Computed values

According to r2SCAN, RuRh3Co2 (P3m1) has a formation enthalpy of 0.1 eV/atom.
According to DD-r2SCANH, C7H6ClN3O4S2 (P1) has a computed minimum vertical band gap of 6.260 eV.